With r²SCAN, we obtain for Mg4Zr13O30 (P-1) an average sound velocity vm of 4.00 km/s, a maximum speed of sound in any direction of 8.07 km/s, a minimum sound velocity over all directions of 2.55 km/s, a Zac (polycrystalline) of 37.9 MRayl and a minimum lattice thermal conductivity at 300 K (Cahill model) of 1.25 W/m·K. Calculations on Ag2TiO3 (P-1) with r²SCAN+U yield an average sound velocity vm of 1.73 km/s, a maximum speed of sound in any direction of 6.31 km/s, a minimum sound velocity over all directions of 0.66 km/s, a Zac (polycrystalline) of 27.8 MRayl and a minimum lattice thermal conductivity at 300 K (Cahill model) of 0.68 W/m·K. With r²SCAN, we obtain for rutile GeO2 (P4_2/mnm) an average sound velocity vm of 5.33 km/s, a maximum speed of sound in any direction of 9.71 km/s, a minimum sound velocity over all directions of 3.38 km/s, a Zac (polycrystalline) of 52.9 MRayl and a minimum lattice thermal conductivity at 300 K (Cahill model) of 1.61 W/m·K. With r²SCAN, we obtain for Cs4NiPdSbP3 (Amm2) an average sound velocity vm of 1.56 km/s, a maximum speed of sound in any direction of 2.98 km/s, a minimum sound velocity over all directions of 1.06 km/s, a Zac (polycrystalline) of 11.9 MRayl and a minimum lattice thermal conductivity at 300 K (Cahill model) of 0.29 W/m·K. With r²SCAN, we obtain for ThNiSn (P6_3mc) an average sound velocity vm of 2.56 km/s, a maximum speed of sound in any direction of 4.38 km/s, a minimum sound velocity over all directions of 1.97 km/s, a Zac (polycrystalline) of 40.7 MRayl and a minimum lattice thermal conductivity at 300 K (Cahill model) of 0.57 W/m·K. Calculations on Mo2O3(PO4)2 (Fmm2) with r²SCAN yield an average sound velocity vm of 2.96 km/s, a maximum speed of sound in any direction of 9.15 km/s, a minimum sound velocity over all directions of 1.62 km/s, a Zac (polycrystalline) of 22.0 MRayl and a minimum lattice thermal conductivity at 300 K (Cahill model) of 1.00 W/m·K. Calculations on CuPd3O4 (Pmna) with r²SCAN+U yield an average sound velocity vm of 2.49 km/s, a maximum speed of sound in any direction of 6.95 km/s, a minimum sound velocity over all directions of 1.49 km/s, a Zac (polycrystalline) of 42.2 MRayl and a minimum lattice thermal conductivity at 300 K (Cahill model) of 0.93 W/m·K. With r²SCAN, we obtain for calcite LuBO3 an average sound velocity vm of 3.50 km/s, a maximum speed of sound in any direction of 6.91 km/s, a minimum sound velocity over all directions of 2.66 km/s, a Zac (polycrystalline) of 41.8 MRayl and a minimum lattice thermal conductivity at 300 K (Cahill model) of 1.16 W/m·K. Calculations on BeSiN2 (P-4m2) with r²SCAN yield an average sound velocity vm of 8.39 km/s, a maximum speed of sound in any direction of 13.58 km/s, a minimum sound velocity over all directions of 6.18 km/s, a Zac (polycrystalline) of 40.6 MRayl and a minimum lattice thermal conductivity at 300 K (Cahill model) of 1.84 W/m·K. With r²SCAN+rVV10, we obtain for BeSiS3 (C222_1) an average sound velocity vm of 4.56 km/s, a maximum speed of sound in any direction of 8.21 km/s, a minimum sound velocity over all directions of 2.97 km/s, a Zac (polycrystalline) of 17.1 MRayl and a minimum lattice thermal conductivity at 300 K (Cahill model) of 1.04 W/m·K. With r²SCAN+U, we obtain for Ni17O24 (P2/m) an average sound velocity vm of 4.05 km/s, a maximum speed of sound in any direction of 7.91 km/s, a minimum sound velocity over all directions of 3.01 km/s, a Zac (polycrystalline) of 35.8 MRayl and a minimum lattice thermal conductivity at 300 K (Cahill model) of 1.35 W/m·K. Calculations on Mg2Be4CO4 (I4/mmm) with r²SCAN yield an average sound velocity vm of 6.65 km/s, a maximum speed of sound in any direction of 12.03 km/s, a minimum sound velocity over all directions of 5.23 km/s, a Zac (polycrystalline) of 29.3 MRayl and a minimum lattice thermal conductivity at 300 K (Cahill model) of 1.83 W/m·K. Calculations on LaNiAsO6 (P6322) with r²SCAN yield an average sound velocity vm of 3.71 km/s, a maximum speed of sound in any direction of 7.11 km/s, a minimum sound velocity over all directions of 2.89 km/s, a Zac (polycrystalline) of 37.7 MRayl and a minimum lattice thermal conductivity at 300 K (Cahill model) of 1.17 W/m·K.